Calculated properties

Calculations on Ti3AlSi2 in P63/mmc with optB88-vdW yield an electronic DOS in a window of about ±0.4 eV centered on the Fermi energy of 0.595 states/eV per atom. With rev-vdW-DF2, we obtain for ordered Ta0.5Nb0.5C in Ama2 an electronic DOS in a window of about ±0.4 eV centered on the Fermi energy of 0.751 states/eV per atom. Calculations on AlCr2N3Ti2 in P63mc ((0001) in-plane biaxial strain of -4.5%) with optB88-vdW yield an electronic DOS in a window of about ±0.4 eV centered on the Fermi energy of 0.609 states/eV per atom. With DFT (PBE), we obtain for CdNiPd2 in Pmm2 (ferromagnetic (001) planes stacked antiferromagnetically) (remark: doubtful) an electronic DOS in a window of about ±0.4 eV centered on the Fermi energy of 0.912 states/eV per atom. Calculations on AlAs3B2 in P3m1 with DFT (PBE) yield an electronic DOS in a window of about ±0.4 eV centered on the Fermi energy of 0.226 states/eV per atom. With PBE+D3(BJ), we obtain for ordered MoSe0.75Te1.25 in Pm ((001) in-plane biaxial strain of +1%) an electronic DOS in a window of about ±0.4 eV centered on the Fermi energy of 0.354 states/eV per atom, an energy difference ΔE with respect to the unstrained lattice of 2.194 meV per atom and an average in-plane stress (tensile positive) of 1.560 GPa. With DFT (PBE), we obtain for C4MoSi3 in Cm (uniaxially strained by -1% along [001]) (remark: doubtful: the average over energy may be far from the value at the Fermi level itself, and can even change the other way) an electronic DOS in a window of about ±0.4 eV centered on the Fermi energy of 0.231 states/eV per atom. With DFT (PBE), we obtain for ordered TiGe0.5Si1.5 in C222 an electronic DOS in a window of about ±0.4 eV centered on the Fermi energy of 0.366 states/eV per atom. With DFT (LDA), we obtain for Hf2CN in C2 an electronic DOS in a window of about ±0.4 eV centered on the Fermi energy of 0.236 states/eV per atom. Calculations on Cd3S2Se in P2/m ((001) in-plane biaxial strain of -0.8%) with DFT (PBEsol) yield an electronic DOS in a window of about ±0.4 eV centered on the Fermi energy of 0.111 states/eV per atom, an energy difference ΔE with respect to the unstrained lattice of 1.041 meV per atom and an average in-plane stress (tensile positive) of -1.002 GPa. With DFT (PBEsol), we obtain for NbO8Ti3 in Pmm2 ((100) in-plane biaxial strain of +1.5%) an electronic DOS in a window of about ±0.4 eV centered on the Fermi energy of 0.486 states/eV per atom, an energy difference ΔE with respect to the unstrained lattice of 4.743 meV per atom and an average in-plane stress (tensile positive) of 2.918 GPa. Calculations on WMoAl10 in P312 (+1% uniaxial strain along [1-100], other dimensions held) with DFT (PBE) yield an electronic DOS in a window of about ±0.4 eV centered on the Fermi energy of 0.197 states/eV per atom, an energy difference ΔE with respect to the unstrained lattice of 1.041 meV per atom and a σ (uniaxial, tension positive) of 2.235 GPa.